First-principles data

Formula & Space group & Case & Method & Remark & Result \\
\hline
monoclinic HfO2 & P21/c & In on Hf's site next to Ti on Hf's site, charge 0, spin 1/2, about C1 symmetry, nucleus: O with 3 Hf at 2.04 to 2.15 Å, 2.67 Å from the atom with the most spin & r2SCAN on HSE06 geometries & a lower, rearranged state exists; in a test radical the isotropic part was over 25% off the all-electron value & ¹⁷O isotropic hyperfine coupling constant -13.4 MHz; ¹⁷O anisotropic HFCC A$_{aniso}$ (A∥ = A$_{iso}$ + 2A_aniso) -11.4 MHz \\
α-Al$_{2}$O$_{3}$ & - & Y-for-Al substitution next to a N-for-O substitution, charge 0, spin 1/2, about C1 symmetry, nucleus: O with 3 Al at 1.81 to 1.96 Å and 1 Y at 2.06 Å, 4.22 Å from the atom with the most spin & HSE06 & - & ¹⁷O isotropic hyperfine coupling constant -4.08 MHz; ¹⁷O anisotropic HFCC A$_{aniso}$ (A∥ = A$_{iso}$ + 2A_aniso) -2.47 MHz; ¹⁷O quadrupole coupling constant 3.03 MHz; η$_{EFG}$ 0.76; spin-up minus spin-down electron count in the atom's Voronoi cell 0.013 electrons; local s-channel spin population (PAW-sphere projection) 0.001 electrons \\